Simulation summary

crystal, space group, case, theory, vacuum work function [eV], measured
fcc Fe, Fm-3m, "(110) surface, 4.9 Å film", PBE, 4.00, "Fe (γ, Fm-3m): work function = 4.68 eV (flagged relatively uncertain, photoemission)"